When a Sb atom (in Cl2Sb; bonded to 2 Cl, and to O of the surface) of the adsorbed product of the step O-H* + SbCl3 → O-SbCl2* + HCl on α-cristobalite SiO2(101) with 4.9 single silanols per nm² (coverage 0.61 per nm²) is calculated with PBEsol ΔSCF on r2SCAN+rVV10 geometries (remark: its lab check passed, but had no case like this; its calibration, in a metal, may not carry over; the product may have lower forms; less sure, as electrons probably drifted into a level that the hole pulls down), the E_B(Sb 3d5/2) (adsorbate-free surface E_vac = 0, calibrated to one experimental line) is 536.52 eV.

When a vacuum-separated HfO2 (011) slab containing 8 cation planes and constructed from the non-centrosymmetric orthorhombic structure (space group Pca2_1) (without surface passivation, polar axis along [001]) is calculated with one-shot HSE06 on r2SCAN+rVV10 orbitals and geometries (remark: not checked against measurements; includes the effect of the field from its faces' net charge; it may have no barrier to the lower form; only metastable), the surface excess energy per unit area relative to the parent crystal, averaged over both sides is 1.731 J/m² and the E_rel (reference: bulk monoclinic P21/c) is 573.3 meV per cation.